First-principles data

r2SCAN+rVV10 run on InHf20C16Sb8(0001) surface (P-3m1, #164) finished: electron work function = 4.0 eV
r²SCAN run on Pt4Rh(100) surface (I4/m, #87) finished: electron work function = 5.2 eV
r²SCAN run on InTaRh2(213) surface (I4/mmm, #139) finished: electron work function = 4.5 eV
r²SCAN run on Zn2Ag2Lu3(107) surface (I4/mmm, #139) finished: electron work function = 3.8 eV
r²SCAN run on Cu5NiGe2(112) surface (P4/mmm, #123), non-spin-polarized finished: electron work function = 4.8 eV
r²SCAN run on Rb2BaAu4 (Immm), (001) surface finished: electron work function = 1.6 eV
r²SCAN run on Ir3Rh2NiTa2(113) surface (P-4m2, #115), non-spin-polarized finished: electron work function = 4.8 eV
r²SCAN run on Hf3Pt (Pm-3n), (210) surface finished: electron work function = 3.9 eV
r²SCAN run on MoZrN2(10-15) surface (P63/mmc, #194) finished: electron work function = 3.7 eV
r²SCAN run on SnPd2Y(110) surface (Fm-3m, #225) finished: electron work function = 3.5 eV
r²SCAN run on GaCu6Ge(11-20) surface (R-3m, #166) finished: electron work function = 4.8 eV
r²SCAN run on LuHfTaNbC4 (P2/m), (111) surface finished: electron work function = 3.6 eV